Q: What does r²SCAN+D3(BJ) give for a Ta_{Hf} center (site 2 of 2) in Hf2 N6 Ti3 Zr1 (P3m1) (1 in every 8 substituted)?
A: The substitutional energy is 1.02 eV.